| Compound | Symmetry | Case | Method | Result |
|---|---|---|---|---|
| (100)-oriented Ge2Si surface | P2/m, No. 10 | H-capped slab of thickness 10.3 Å | DFT-LDA | EA 3.47 eV |
| (11-20)-oriented Mg2SeTe surface | R-3m, No. 166 | 8.0 Å slab | SCAN | VBM depth below vacuum 5.21 eV |
| V6Ge2P | P31m, No. 157 | - | HSE06 hybrid DFT | density of states within about 0.4 eV of the Fermi energy 0.655 states/eV per atom |
| BaSrSiO4 | P2_1/m, No. 11 | neutral Sr_i center, 56-atom simulation cell, with respect to the elemental phases | HSE06 hybrid DFT | formation enthalpy 5.35 eV |